{"compound": "CaGaSn", "space_group": "P6_3/mmc, #194", "method": "r²SCAN + spin-orbit coupling", "remark": "The undoped crystal's own electrons and holes change the coefficient by 10 μV/K or more up to 10²⁰ per cm³ at 300 K, up to 10²⁰ at 600 K and up to 10²¹ at 900 K, and the second set's often at heavier doping and lower temperature too. Those values, of which some even have their sign reversed, hang on the overlap, and on giving electrons and holes the same relaxation time. r2SCAN can close a real gap. HSE06 gives these bands no gap", "intrinsic electron or hole concentration at 300 K [cm⁻³]": 3.5e+20, "intrinsic electron or hole concentration at 600 K [cm⁻³]": 3.8e+20, "intrinsic electron or hole concentration at 900 K [cm⁻³]": 4.2e+20}
{"compound": "MgAl2Se4", "space_group": "I-4", "system": "holes", "method": "HSE06 + spin-orbit coupling", "maximum PF/τ at 300 K [×10¹⁰ W/(m K² s)]": 17, "maximum PF/τ at 600 K [×10¹⁰ W/(m K² s)]": 34, "maximum PF/τ at 900 K [×10¹⁰ W/(m K² s)]": 41}
{"compound": "ZrSe2", "space_group": "R-3m, #166", "system": "evaluated at temperature T = 300 K", "method": "r²SCAN+rVV10", "median mean free path of heat-carrying phonons [nm]": 69, "median v_g (heat carriers) [km/s]": 2.8, "median lifetime of heat-carrying phonons [ps]": 20}
{"compound": "Li2BaSiO4", "space_group": "P63cm", "method": "DFT-r2SCAN", "upper limit of the energy barrier to polarisation reversal [meV per atom]": 240, "upper bound to the double-well depth of the polar distortion [meV per atom]": 240, "upper limit on the intrinsic ferroelectric switching field E_sw [MV/cm]": 118, "total-energy difference E(nonpolar reference) − E(polar) [meV per atom]": 240}
{"compound": "Bi2GeO5", "space_group": "Cmc2_1, #36", "system": "Ge 3d5/2 core electrons", "method": "DFT-HSE06", "core-level-to-VBM binding energy difference [eV]": 28.98}
{"compound": "CaPO3", "space_group": "P2_1/c, #14", "system": "evaluated at temperature T = 600 K", "method": "DFT-r2SCAN", "κ_L along a [W/m·K]": 2.7, "phonon thermal conductivity along b [W/m·K]": 1.4, "lattice thermal conductivity κ_l in the c direction [W/m·K]": 2.2}
{"compound": "AgCdInS3", "space_group": "Cm, #8", "system": "evaluated at temperature T = 300 K", "method": "r²SCAN+rVV10", "lattice thermal conductivity along the a axis within a single 100 nm grain [W/m·K]": 0.68, "intragrain lattice thermal conductivity along b for a grain size of 100 nm [W/m·K]": 1.2, "c-axis lattice thermal conductivity of a single 100 nm grain [W/m·K]": 0.62}
{"compound": "SrPt(BO3)2", "space_group": "R-3, #148", "method": "DFT-r2SCAN", "frequency of the most intense Raman mode [cm^-1]": 659, "area fraction of the most intense Raman line in per cent": 42, "scattering efficiency of the strongest Raman line [×10⁻⁹ per cm per sr]": 870, "total Raman efficiency S_tot [×10⁻⁹ per cm per sr]": 2100, "average electronic dielectric constant": 4.10}
{"compound": "Ag2TeSe2S", "space_group": "Cc, #9", "method": "DFT-HSE06", "optical dielectric constant": 10.9, "n": 3.30, "birefringence δ": 0.207, "reflectance R (hν < E_g)": 0.286, "electronic polarizability [Å³ per formula unit]": 26.0}
{"compound": "LiHoGe", "space_group": "P-62m, #189", "method": "DFT-HSE06", "intrinsic electron or hole concentration at 300 K [cm⁻³]": 4e+19, "intrinsic electron or hole concentration at 600 K [cm⁻³]": 6.7e+19, "intrinsic electron or hole concentration at 900 K [cm⁻³]": 1.1e+20}
{"compound": "Ag2AlBS4", "space_group": "I-4, #82", "system": "n-type conduction", "method": "r²SCAN + spin-orbit coupling", "peak thermoelectric power factor per relaxation time at 300 K for a thermopower magnitude of 100 μV/K or more [×10¹⁰ W/(m K² s)]": 2.2, "peak thermoelectric power factor per relaxation time at 600 K for a thermopower magnitude of 100 μV/K or more [×10¹⁰ W/(m K² s)]": 12}
{"compound": "Ti3O", "space_group": "P-31c, #163", "system": "evaluated at temperature T = 600 K", "method": "DFT-r2SCAN", "median mean free path of heat-carrying phonons [nm]": 20, "median v_g (heat carriers) [km/s]": 4.0, "median lifetime of heat-carrying phonons [ps]": 5.0}
{"compound": "KHgSbS3", "space_group": "C2/c, #15", "method": "r²SCAN and r²SCAN+rVV10", "optical dielectric constant": 5.96, "ionic dielectric constant ε_ion": 8.02, "n": 2.44, "birefringence δ": 0.125, "reflectance R (hν < E_g)": 0.175, "electronic polarizability [Å³ per formula unit]": 23.6}
{"compound": "ordered Sb2Te1.5Se1.5", "space_group": "Cm, #8", "method": "HSE06 + spin-orbit coupling", "intrinsic electrical conductivity divided by the relaxation time at 300 K [×10¹⁸ per Ω m s]": 0.19, "intrinsic electrical conductivity divided by the relaxation time at 600 K [×10¹⁸ per Ω m s]": 0.67, "intrinsic electrical conductivity divided by the relaxation time at 900 K [×10¹⁸ per Ω m s]": 1.7}
{"compound": "orthorhombic FeAlO3", "method": "r²SCAN+U", "upper limit of the energy barrier to polarisation reversal [meV per atom]": 185, "upper limit on the intrinsic ferroelectric switching field E_sw [MV/cm]": 313, "total-energy difference E(nonpolar reference) − E(polar) [meV per atom]": 178}
{"compound": "BaAl4", "space_group": "I4/mmm, #139", "method": "DFT-r2SCAN", "phonon cutoff energy [meV]": 43}
{"compound": "ordered Ba0.2Sr0.8S", "space_group": "Immm, #71", "system": "n-type conduction", "method": "r²SCAN + spin-orbit coupling", "maximum PF/τ at 300 K [×10¹⁰ W/(m K² s)]": 9.4, "maximum PF/τ at 600 K [×10¹⁰ W/(m K² s)]": 26, "maximum PF/τ at 900 K [×10¹⁰ W/(m K² s)]": 48}
{"compound": "CdAl4O7", "space_group": "C2/c, #15", "system": "evaluated at temperature T = 300 K", "method": "DFT-r2SCAN", "κ_L along a [W/m·K]": 7.6, "phonon thermal conductivity along b [W/m·K]": 7.4, "lattice thermal conductivity κ_l in the c direction [W/m·K]": 9.8}
{"compound": "LaLuO3", "space_group": "R-3, #148", "method": "DFT-r2SCAN", "1D u_rms(La) at 298 K [angstrom]": 0.082, "1D u_rms(Lu) at 298 K [angstrom]": 0.070, "1D u_rms(O) at 298 K [angstrom]": 0.092}
{"compound": "Ga2TeSeS", "space_group": "Cc, #9", "system": "evaluated at temperature T = 600 K", "method": "r²SCAN+rVV10", "κ_L [W/m·K]": 2.0, "isotopically pure lattice thermal conductivity [W/m·K]": 2.1, "κ_lat (grain size 100 nm) [W/m·K]": 1.4, "lattice heat diffusivity [mm²/s]": 1.3, "heat capacity at constant volume (C_v) [MJ/(m³ K)]": 1.54, "heat-capacity-weighted anharmonic linewidth-to-frequency ratio in percent": 2.8}
{"compound": "PbAs2O4", "space_group": "P2_1/c, #14", "method": "DFT-r2SCAN", "remark": "without LO-TO splitting", "highest phonon wavenumber at q = 0 (without LO–TO splitting) [cm^-1]": 787}
{"compound": "vlodavetsite (Ca2Al(SO4)2ClF2·4H2O)", "system": "holes", "method": "r²SCAN + spin-orbit coupling", "remark": "The holes are so heavy that they may hop rather than move in bands, which the calculation assumes", "Seebeck coefficient at 600 K and a carrier concentration of 1e+18 cm⁻³ [μV/K]": 807, "Seebeck coefficient at 600 K and a carrier concentration of 1e+19 cm⁻³ [μV/K]": 608, "Seebeck coefficient at 600 K and a carrier concentration of 1e+20 cm⁻³ [μV/K]": 410, "Seebeck coefficient at 600 K and a carrier concentration of 1e+21 cm⁻³ [μV/K]": 210}
{"compound": "La3ScS6", "space_group": "Pnnm, #58", "method": "DFT-r2SCAN", "La-projected ⟨ω_ph⟩ [cm^-1]": 112, "Sc-projected ⟨ω_ph⟩ [cm^-1]": 200, "S-projected ⟨ω_ph⟩ [cm^-1]": 218}
{"compound": "β1-Ni3Si", "method": "DFT-r2SCAN", "nearest-neighbour spacing d(Ni–Ni) [angstrom]": 2.45, "minimum nickel–silicon bond distance d_min [angstrom]": 2.45}